According to HSE06 on r2SCAN+rVV10 geometries, polar orthorhombic (Pca21) ZrO2 with La on 3.12% of the cation sites, Y on 3.12% of the cation sites and compensating vacancies on 1.56% of the O sites (stress-free, one quasi-random Zr30LaYO63 cell, lowest unconstrained path found for polarization reversal in 32 formula units) has a calculated Eg (at the transition state) of 5.13 eV.
According to HSE06 on r2SCAN+rVV10 geometries, polar orthorhombic (Pca21) ZrO2 with Si on 6.25% of the cation sites and uncompensated vacancies on 3.12% of the O sites (stress-free, one quasi-random Zr30Si2O62 cell, uniform polarization reversal with oxygen crossing the cation planes, through Pbcm) has a calculated Eg (at the transition state) of 1.87 eV.
According to r2SCAN+rVV10, sphalerite-type AlN with In occupying 4.17% of the cation sublattice (stress-free, Al46In2N48 SQS supercell, one configuration) (remark: the same calculation in HSE06 missed its lab check) has a calculated Eg (counting any defect levels) of 3.85 eV.
According to HSE06 on r2SCAN+rVV10 geometries, wurtzite AlN with Ca on 12.5% of the cation sites and Ti on 12.5% of the cation sites (stress-free, one quasi-random Al36Ca6Ti6N48 cell, uniform polarization reversal through the layered hexagonal structure) has a calculated Eg (at the transition state) of 2.06 eV.
According to HSE06 on r2SCAN+rVV10 geometries, Pca2₁ HfO2 with La on 12.5% and Nb on 12.5% of the cation sites (cell relaxed to zero stress, single Hf24La4Nb4O64 SQS, lowest-energy polarization inversion path found with no imposed uniformity, 32 f.u.) has a calculated Eg (at the transition state) of 4.62 eV.
At the DFT-r2SCAN level, P42/nmc tetragonal ZrO2 containing 6.25% titanium on the metal sites (Zr30Ti2O64 SQS supercell, one configuration, matched to the polar phase's (001) plane at -1% biaxial strain, own lowest-energy orientation) (remark: not checked against measurements) shows a calculated Eg (counting any defect levels) of 3.89 eV.
According to HSE06 on r2SCAN+rVV10 geometries, the (31-40) 180° domain wall in wurtzite InN (an IDB* broken by a kink at every 3.5 cells, which steps forward by shifting these kinks along, with both directions across the polar axis strained by -2%) (remark: not checked against measurements; small changes of the gap are unreliable) has a calculated Eg (of a single domain, on the supercell's k-mesh) of 0.71 eV, a calculated Eg (with the walls, on the supercell's k-mesh) of 0.76 eV, a valence band maximum relative to that of a single domain of 0.00 eV and a ΔE_CBM (vs. single domain) of 0.05 eV.
According to HSE06 on r2SCAN+rVV10 geometries, polar orthorhombic (Pca21) ZrO2 with Y on 12.5% of the cation sites and Ta on 12.5% of the cation sites (stress-free, one quasi-random Zr24Y4Ta4O64 cell, uniform polarization reversal through the tetragonal structure) has a calculated Eg (at the transition state) of 5.35 eV.
According to r2SCAN+rVV10, a stack of MoSe2, MoSe2 and WSe2 (bottom to top) in AbA BcB CaC stacking (sites lettered from the bottom, anions in capitals, strained to a common lattice) (remark: not checked against measurements) has a calculated Eg of 1.19 eV.
According to DFT-PBEsol, HfO2 in the centrosymmetric orthorhombic Pbcn structure with aluminum and scandium substituting for 6.25% and 6.25% of the cations, respectively, and charge-balancing vacancies at 3.12% of the oxygen positions (stress-free, Hf28Al2Sc2O62 SQS supercell, one configuration) (remark: not checked against measurements) has a calculated Eg (counting any defect levels) of 4.16 eV.
At the HSE06 on r2SCAN+rVV10 geometries level, w-Ga0.75Sc0.25N:La with La at 2.08% of cation sites (cell relaxed to zero stress, single Ga35Sc12LaN48 SQS, lowest-energy polarization inversion path found with no imposed uniformity, 48 f.u.) shows a calculated Eg (at the transition state) of 3.21 eV.
According to HSE06 on r2SCAN+rVV10 geometries, Mg-Zr co-doped wurtzite GaN with 8.33% Mg and 8.33% Zr on the cation sites (cell relaxed to zero stress, single Ga40Mg4Zr4N48 SQS, lowest-energy polarization inversion path found with no imposed uniformity, 48 f.u.) has a calculated Eg (at the transition state) of 2.87 eV.
According to r2SCAN+rVV10, Zr-doped SrTiO3 perovskite (1 Zr replacing Ti per 4 f.u.) ((111) layer biaxially strained by +2%, P1 space group) (remark: not checked against measurements; for one orientation of the dopants) has a calculated Eg of 2.89 eV.
According to DFT-HSE06, monoclinic ZrO2 (P21/c) alloyed with Al and W at 12.5% and 6.25% of the metal sites, respectively (stress-free, Zr26Al4W2O64 SQS supercell, one configuration) (remark: not checked against measurements) has a calculated Eg (counting any defect levels) of 4.21 eV.
At the r2SCAN+rVV10 level, O-deficient, Sc-doped monoclinic ZrO2 (P21/c), 6.25% of cation sites holding Sc and 1.56% of O sites empty for charge neutrality (Zr30Sc2O63 SQS supercell, one configuration, matched to the polar phase's (001) plane at 0% biaxial strain, own lowest-energy orientation) (remark: not checked against measurements) shows a calculated Eg (counting any defect levels) of 3.89 eV.
At the DFT-HSE06 level, tetragonal (P42/nmc) ZrO2 with Al on 3.12% of the cation sites, Y on 3.12% of the cation sites and compensating vacancies on 1.56% of the O sites (stress-free, one quasi-random Zr30AlYO63 cell) (remark: not checked against measurements) shows a calculated Eg (counting any defect levels) of 5.58 eV.
According to DFT (LDA), the P21/c monoclinic phase of ZrO2 with C dopants occupying 12.5% of cation sites (stress-free, Zr28C4O64 SQS supercell, one configuration) (remark: not checked against measurements) has a calculated Eg (counting any defect levels) of 2.64 eV.
According to HSE06 on r2SCAN+rVV10 geometries, Y,Sc-codoped polar orthorhombic (Pca2_1) HfO2 with Y on 3.12% and Sc on 3.12% of the cation sites and compensating vacancies on 1.56% of the O sites (cell relaxed to zero stress, single Hf30YScO63 SQS, lowest-energy polarization inversion path found with no imposed uniformity, 32 f.u.) has a calculated Eg (at the transition state) of 5.07 eV.
At the HSE06 on r2SCAN+rVV10 geometries level, Pca2₁ HfO2 with Al on 6.25% and Ta on 6.25% of the cation sites (zero pressure, single Hf28Al2Ta2O64 SQS realization, uniform (no nucleation or domain walls) switching via Pbcm with through-plane O displacement past the cations) shows a calculated Eg (at the transition state) of 5.30 eV.
At the HSE06 on r2SCAN+rVV10 geometries level, magnesium-doped ZnO, hexagonal BN-like polymorph with planarity enforced, 16.7% cation-site doping (stress-free, Zn40Mg8O48 SQS supercell, one configuration) (remark: this method missed its lab check) shows a calculated Eg (counting any defect levels) of 2.93 eV.
According to HSE06 on r2SCAN+rVV10 geometries, w-AlN:B with B at 16.7% of cation sites, located in every other (0001) cation plane (Al40B8N48 supercell, cell shape and volume relaxed to zero stress) (remark: this method missed its lab check) has a calculated Eg (counting any defect levels) of 4.94 eV.
At the HSE06 on r2SCAN+rVV10 geometries level, the 8-formula-unit anatase TiO2 cell containing 1 Be_Ti and 1 oxygen vacancy (V_O) (relaxed to zero stress, lowest-energy configuration sampled, SG P1) (remark: not checked against measurements) shows a calculated Eg of 4.11 eV.
According to DD-PBE0 on r2SCAN+rVV10 geometries, rutile-structured TiO2 with 2 aluminum substituted for titanium and 2 interstitially incorporated lithium per 8 formula units (relaxed to zero stress, lowest-energy configuration sampled, SG C2) (remark: not checked against measurements) has a calculated Eg of 3.97 eV.
At the r2SCAN+rVV10 level, Si-substituted Pca2₁ Hf0.5Zr0.5O2, 3.12% of cation sites (stress-free, Zr16Hf15SiO64 SQS supercell, one configuration) (remark: not checked against measurements) shows a calculated Eg (counting any defect levels) of 4.45 eV.
At the HSE06 on r2SCAN+rVV10 geometries level, α-PbO2-type TiO2 with 1 Pb for Ti and 2 Ta for Ti in 8 formula units (lowest arrangement found, stress-free, space group P1) (remark: not checked against measurements; the α-PbO2-type cell is partly reconstructed; the α-PbO2-type cell's phonons weren't tested) shows a calculated Eg of 2.83 eV.
According to DD-PBE0 on r2SCAN+rVV10 geometries, rutile TiO2 with 2 Ti replaced by Al and 1 oxygen vacancy in a supercell of 8 formula units (lowest-energy configuration found, (001) film under 0% biaxial strain, space group Cm) (remark: not checked against measurements) has a calculated Eg of 3.78 eV.
According to RPBE//rev-vdW-DF2, TiBr3 (R-3) (remark: has imaginary modes; open d shells are described poorly without a U; on a k-mesh that can miss the band edges) has a calculated Eg of 0.00 eV.
According to DFT-HSE06, monoclinic (P21/c) Hf0.5Zr0.5O2 with Sm on 6.25% of the cation sites and compensating vacancies on 1.56% of the O sites (stress-free, one quasi-random Hf15Zr15Sm2O63 cell) (remark: not checked against measurements; 4f levels left out) has a calculated Eg (counting any defect levels) of 5.42 eV.
According to DFT-PBEsol, the polar Pca2₁ phase of Hf0.5Zr0.5O2 with 18.8 cat.% Tm and compensating vacancies on 4.69% of O sites (stress-free, Hf13Zr13Tm6O61 SQS supercell, one configuration) (remark: not checked against measurements; the polar phase is strongly distorted; 4f levels left out) has a calculated Eg (counting any defect levels) of 3.40 eV.
At the rev-vdW-DF2 with spin-orbit coupling level, an anti-aligned PtSe2-on-HfSe2 bilayer in the AbC AcB registry (stacking written from the bottom layer up, anion sites capitalized, lattice mismatch fully accommodated by strain) (remark: not checked against measurements) shows a calculated Eg of 0.26 eV.
At the DFT (LDA) level, P42/nmc tetragonal HfO2 containing 6.25% tin on the metal sites (Hf30Sn2O64 SQS supercell, one configuration, matched to the polar phase's (001) plane at -2% biaxial strain, own lowest-energy orientation) (remark: not checked against measurements; the tetragonal cell is distorted, and is tetragonal only on average) shows a calculated Eg (counting any defect levels) of 4.21 eV.
According to HSE06 on r2SCAN+rVV10 geometries, Ca-Zr co-doped wurtzite AlN with 12.5% Ca and 12.5% Zr on the cation sites (stress-free, one Al36Ca6Zr6N48 SQS, homogeneous ferroelectric reversal along the path through the layered-hexagonal nonpolar reference) has a calculated Eg (at the transition state) of 2.33 eV.